First-principles data

r²SCAN+SOC predicts that $\mathrm{Hf_{Zr}}$ (site 3 of 3) in Zr$_{5}$Ru (P4/mmm) (sublattice concentration 1/20) has a substitution energy E$_{sub}$ of 0.1 eV.

r²SCAN+rVV10 predicts that CoNiAs (110) (F$\bar{4}$3m) (3.8 Å thick film) has a density of states within about 0.2 eV of the Fermi energy of 0.779 states/eV per atom.

PET-MAD-S 1.6 (machine-learned potential) predicts that $\mathrm{Ga_{Al}}$ (next to 2 P and 2 Sb) in Al$_{3}$PAsSb (C222$_{1}$) (sublattice concentration 1/12) has a substitution energy E$_{sub}$ of 0.2 eV.

r²SCAN predicts that W$_{8}$Mo (110) (I4/mmm) (20.0 Å thick film) has a density of states within about 0.2 eV of the Fermi energy of 0.537 states/eV per atom.